| compound | space group | functional | result |
|---|---|---|---|
| CoFe2 | Cmmm | r2SCAN+SOC | magnetic anisotropy constant 0.065 MJ/m³; magnetic anisotropy energy 0.0047 meV per magnetic atom; magnetic anisotropy field 0.067 T; magnetic hardness parameter 0.12; bound on the energy product 127 kJ/m³ |
| Co4RhTi5 | P4/mmm | r2SCAN+SOC | magnetic anisotropy constant -0.10 MJ/m³; magnetic anisotropy energy -0.022 meV per magnetic atom |
| VZn2 | I4/mmm | r2SCAN+SOC | magnetic anisotropy constant 0.013 MJ/m³; magnetic anisotropy energy 0.0034 meV per magnetic atom |
| Al3CoZr2 | P63/mmc | r2SCAN+SOC | magnetic anisotropy constant 0.067 MJ/m³; magnetic anisotropy energy 0.042 meV per magnetic atom; magnetic anisotropy field 0.56 T |